| Formula | Symmetry | Method | E_form [eV per atom] | experimental value |
|---|---|---|---|---|
| Zn3O(SO4)2 (zinc oxysulphate) | P21/m | r2SCAN+rVV10 | -1.61 | Zn3O(SO4)2 (phase not stated): formation enthalpy = -2320.4 kJ/mol (298 K) |
| Ga2Te5 | C2/m | r2SCAN+rVV10 | -0.28 | - |
| Ga2Se5 | C2/m | r2SCAN+D4 | -0.46 | - |
| Ta2Mo2O11 | R-3m | r2SCAN+rVV10 | -2.56 | - |
| AuInSe2 | R-3m | r2SCAN+rVV10 | -0.38 | - |
| BCo4Y | P6/mmm | r2SCAN meta-GGA | -0.20 | - |
| ilmenite-type cadmium metagermanate | - | HSE06+D3 | -1.55 | - |
| Co6Ge6Sc | P6/mmm | r2SCAN meta-GGA | -0.21 | - |